First-principles data

Crystal & Space group & Functional & Largest spin moment on one atom [μB] \\
\hline
NiP2F12 & I-42d & r²SCAN & 1.820 \\